{"compound": "O vacancy near the amorphous HfO2/amorphous In3GaZn2O8 interface", "system": "distance to interface 1 = 2.5 Å, in a-In3GaZn2O8, nearest neighbors 3 × In, 1 × Zn", "method": "TASK", "remark": "one site in one model; a metastable level in HSE06; the glass itself may hold the carrier; a lower structure may be missing; the same calculation in HSE06 missed its lab check", "ε(+2/+1) − E_VBM, a-In3GaZn2O8 [eV]": 1.71}
{"compound": "O vacancy near the amorphous Al2O3/amorphous In3GaZn2O8 interface", "system": "0.4 Å from interface 2 on the amorphous Al2O3 side", "method": "TASK", "remark": "one site in one model; one charge is only metastable; a nearby site is lower; a lower state of another sort isn't counted; includes a wider rearrangement of the stack; a lower structure may be missing; the same calculation in HSE06 missed its lab check", "ε(+2/+1) − E_VBM, a-In3GaZn2O8 [eV]": 2.53}